Computed values

Formula  Case  Method  Remark  Result
tetragonal GeO2  N_O-N_O associate, charge 0, spin 1, about C2h symmetry, nucleus: O with 3 Ge at 1.88 to 1.92 Å, 2.69 Å from the atom with the most spin, mean of 4 alike  HSE  -  PAW-sphere p spin population of the atom 0.014 electrons
subsurface interstitial F under the Al-terminated NiAl(100) surface  the most weakly bound atom of an adsorbed layer of 4.5 F atoms/nm² (3 per cell), with the others left on the surface, most stable site 2.15 to 4.3 Å deep  rev-vdW-DF2  -  perpendicular height of fluorine measured from the outermost atoms of the clean surface -4.14 Å; nearest-neighbor F–Al distance 1.82 Å; nearest-neighbor F–Ni distance 2.03 Å; r(F···F) to the closest other F in the layer 7.05 Å; q_Bader(F) -1.00 e
Si0.5Ge0.5(100) with each Si–Ge dimer capped by OH at Si and H at Ge, alternating sides along the row  etch step (*Ge)(*GeH)(*Si)Si(OH) + HF(g) + HF(g) → (*Ge)(*Si)SiF(OH) + *GeH2 + HF(g) (HF breaking the Si-Ge dimer bond, with a second HF as the proton's relay), reacting Si initially bonded to O (1.66 Å), Si (2.36 Å), Ge (2.40 Å) and Ge (2.46 Å), breaking the 2.46 Å bond, cell area 1.22 nm²  RPBE//r²SCAN+rVV10  not checked against measurements; one random arrangement of the alloy  combined adsorption energy E_ads of both molecules in the pre-reaction complex (negative if favourable) -0.70 eV
a-In-Ga-Sn-O (In:Ga:Sn = 4:1:1) containing an H_i defect  155-atom model no. 2, EF = E_CBM, chemical potential from ½H2  r²SCAN  a learned potential made the glass; not checked against measurements  formation energy at the most stable site in charge state +1 -1.65 eV; lowest formation energy over sites at charge -1, considering only hydride configurations at -1 0.97 eV